DFT results

ωB97M-V without VV10//ωB97X-D3(BJ) gives gaseous MoF5(SMe) (name: pentafluoro(methanethiolato)molybdenum) (remark: not checked against measurements) a static electronic polarizability (α_xx + α_yy + α_zz)/3 of 12.9 Å3. r²SCAN+rVV10 gives a P4mm PbZr0.5Ti0.5O3(001) ferroelectric capacitor with SrO-terminated SrIrO3(001) top and bottom electrodes in short circuit (17 cation planes thick, ending in (Zr,Ti)O2, ordered alloy, cubic perovskite SrIrO3 strained to fit the film, abrupt single-domain model) (remark: not checked against measurements) a lower principal misfit strain in the electrode fitted to the film (+ tensile, − compressive) of 0.7 % and a maximum principal strain of the electrode matched to the film (tensile positive) of 0.7 %. LDA predicts that a perovskite cell of 4 SrTiO3 units with 1 of its titanium atoms replaced by zirconium (single-domain (001) thin film, -1% in-plane biaxial strain, P1 structure, pseudocubic notation with a ≤ b, 0 K, strain held fixed) (remark: the same calculation in r2SCAN+rVV10 missed its lab check; for one orientation of the dopants; the cell is polar, so this may be a frozen ferroelectric's response; omits the quantum motion that keeps real SrTiO3 non-polar) has a large-signal out-of-plane permittivity over ±1 MV/cm of 48.2, an induced out-of-plane polarisation at a field of 1 MV/cm, in the stiffer sense of 3.74 μC/cm2 and an electrostatic energy density stored at 1 MV/cm in the dielectrically stiffer direction along the film normal of 1.83 J/cm³. HSE06 on r²SCAN+rVV10 geometries gives zinc blende Al0.83Sc0.17N with La on 12.5% of the cation sites (stress-free, one quasi-random Al34Sc8La6N48 cell) (remark: not checked against measurements) a total energy difference with respect to the wurtzite phase of 76.8 meV per formula unit. HSE06 (partly with r²SCAN force constants) + T-matrix and Boltzmann transport predicts that Si on Al's site in alpha-Al2O3 [R-3c] (charge -1, no free-carrier scattering, 1e20 defects/cm³, averaged over directions) (remark: the same calculation in r2SCAN missed its lab check on dopants that give free carriers) has a κ_lat at 300 K with the defects modeled as pure mass disorder of 37.3 W/(m K). ωB97M-V/SMD//B3LYP-D4 predicts that the aqueous reaction H2O2 + Sn(OH)3(OIn(OH)2(H2O)) → Sn(OH)3(OOH) + In(OH)3(H2O) (undissociated molecules at 1 mol/L in pure water, no explicit solvent) (remark: checked against only a few measurements) has a free energy of reaction ΔG_r (T = 25 °C) of 19.0 kJ mol⁻¹ and a ΔE_rxn (electronic) of 42.2 kJ mol⁻¹. r2SCAN gives Mg-substituted GaAs (F-43m, 3.12% Mg occupancy on the Ga site, 6.9×10²⁰ cm⁻³) (periodic dopants in charge state q = 0, undoped lattice parameters from r2SCAN, w/o SOC) (remark: the same calculation in HSE06 missed its lab check) a calculated host band gap change from the same number of free holes alone (jellium countercharge, no dopant atoms) of 0.006 eV, an absorption-edge blueshift for the pristine host with as many holes and a uniform compensating background of 0.422 eV, an optical effective mass of the undoped host with the same number of holes in a jellium background of 0.411 m₀ and an unscreened plasmon energy of the undoped host at matched hole density in a homogeneous neutralizing background of 1.52 eV. a collision-limit estimate on CCSD(T)//PBE0-D3(BJ) gives the gas-phase reaction PCl2(OSiMe3) → PCl2 + OSiMe3 (remark: not checked against measurements) a log10 of the upper limit to the high-pressure-limit rate constant (s⁻¹) at 200 °C of -28.0, a log10 of the upper limit to the high-pressure-limit rate constant (s⁻¹) at 300 °C of -19.6 and a log10 of the upper limit to the high-pressure-limit rate constant (s⁻¹) at 400 °C of -13.8.